Computed values

With DFT-HSE06, we obtain for Sc7Rh2Se2 (space group Imm2) (remark: doubtful: it includes the strain energy of another functional's geometry) an energy of formation of -1.2 eV per atom.